First-principles data

| Formula | Symmetry | System | Method | Calculated minimum direct band gap [eV] | experimental value |
|---|---|---|---|---|---|
| C40 CrSi2 | - | at 4.5 GPa | LDA | 0.525 | CrSi2 (P6222) at ambient pressure: smallest direct gap = 0.67 eV (optical absorption) |
| SiBr3 | C2/m | - | rev-vdW-DF2 | 3.819 | - |
| Sr2ZrHfO6 | Pmm2 | - | vdW-DF-cx | 3.779 | - |
| cubic O3PbTi | - | - | GW (G0W0 from LDA) | 2.818 | - |
| rock-salt SeSr | Fm-3m | at 4 GPa | PBE | 2.651 | SeSr (NaCl structure, Fm-3m) at ambient pressure: smallest direct gap = 4.47 eV (2 K, at X) |
| ordered InSe0.5S0.5 | - | 2D sheet | PBE0@PBE | 3.186 | - |
| zirconium chloride (ZrCl4) | P2/c | -2.4% biaxial strain in the (010) plane | HSE06@PBE | 5.191 | - |
| ordered In0.5Al0.5Sb | P3m1 | +1% uniaxial strain along [11-20] | GW (G0W0 from PBE) | 0.874 | - |
| O5Se2Y2Zr2 | I4/mmm | at 4 GPa | r2SCAN | 2.049 | - |
| ordered CuAl0.25Ga0.75O2 | P-3m1 | +1.2% biaxial strain in the (0001) plane | PBE | 1.568 | - |
| ordered Zn0.5Cd0.5Ga0.5Al1.5O4 | R3m | -1.5% biaxial strain in the (0001) plane | HSE06@PBE | 4.608 | - |
| N8Si5Zr | I-4 | -0.75% biaxial strain in the (001) plane | HSE06@PBE | 4.884 | - |
| In3GaO6 | R3 | -3% biaxial strain in the (0001) plane | PBE | 1.356 | - |
| spinel MgGa2O4 | Fd-3m | - | r2SCAN | 4.067 | - |
| gallium aluminum arsenide (Ga2AlAs3) | P3m1 | +2.4% biaxial strain in the (0001) plane, other dimensions held | HSE06 | 1.095 | - |
| InF3 | Pm-3m | - | LAK | 5.582 | InF3 (R-3c): band gap = 8.2 eV |